When Ba2ZrTiO6 [Fm-3m] is calculated with DFT (LDA) (remark: doubtful: it includes the strain energy of another functional's geometry), the relative energy E_rel (reference: P4/mmm structure) is -21.07 meV atom⁻¹.
When CuCl2 [P-3m1] is calculated with MACE-MPA-0 (machine-learned potential) (remark: doubtful: it includes the strain energy of another functional's geometry), the relative energy E_rel (reference: P4/mmm structure) is -83.68 meV atom⁻¹.
We ran DFT-PBEsol on PZT 50/50 (Pb2ZrTiO6) [R3m] and found that its relative energy E_rel (reference: P4/mmm structure) is -42.08 meV atom⁻¹.
We ran SevenNet-0 (machine-learned potential) on O6Sr2TiZr [P4mm] and found that its relative energy E_rel (reference: P4/mmm structure) is -5.49 meV atom⁻¹.
When HfO6Sr2Ti [P4mm] is calculated with SevenNet-0 (machine-learned potential), the relative energy E_rel (reference: P4/mmm structure) is -0.15 meV atom⁻¹.
We ran DFT (LDA) on MgZnO2 [P3m1] and found that its relative energy E_rel (reference: P4/mmm structure) is 21.91 meV atom⁻¹.
We ran MACE-MPA-0 (machine-learned potential) on NbO6Sr2Zr [P4/mmm] (initial structure: P4mm) and found that its relative energy E_rel (reference: P4/mmm structure) is 0.00 meV atom⁻¹.
We ran MACE-MPA-0 (machine-learned potential) on lithium indium oxide (LiInO2) [R-3m] and found that its relative energy E_rel (reference: P4/mmm structure) is -306.1 meV atom⁻¹.